{"formula": "LaYO4", "sg": "P1, No. 1", "case": "+4.5% biaxial strain in the (010) plane", "xc": "r²SCAN", "remark": "without LO-TO splitting", "ω_max(Γ) [cm-1]": 847}
{"formula": "Ti4Pt4GeSi3", "sg": "I-42m, No. 121", "xc": "HSE06", "calculated minimum vertical band gap [eV]": 1.698}
{"formula": "Ru5Ni", "sg": "P-6m2, No. 187", "xc": "MACE-MPA-0 (machine-learned potential)", "E_f [eV atom⁻¹]": 0.06}
{"formula": "Ba2La2NaAgS6", "sg": "Amm2, No. 38", "xc": "HSE06", "remark": "doubtful: the cell and its end members may not have kept one structure", "energy relative to the composition-weighted average of BaLaAgS3 and BaLaNaS3 in their Cmcm forms [meV per atom]": -0.356}